Computed values

crystal	theory	remark	result
orthorhombic K2PtS2 (011) grown on cubic boron arsenide (110)	r2SCAN+rVV10 with HSE06 band edges	-	valence-band offset (K2PtS2 minus BAs) 0.23 eV; conduction-band offset (K2PtS2 minus BAs) 0.88 eV
interface between cobalt monophosphide and zinc oxide (0001)	r2SCAN with HSE06 band edges	this method failed its lab check	n-type barrier height 0.24 eV; p-type barrier height 2.26 eV